crystal & case & functional & remark & direction-averaged hole mass mh (harmonic mean) [mₑ] \\
\hline
orthorhombic potassium aluminate & (001)-plane biaxial strain: +1.6%, cell clamped out of plane & DFT-HSE06 & doubtful & 3.423 \\